PBEsol+U gives HfTi$_3$Zr$_4$O$_4$ (P3m1, #156) (remark: doubtful: it includes the strain energy of another functional's geometry) an energy of mixing from HfZrO and TiZrO in the P3m1 structure of 0.854 meV/atom.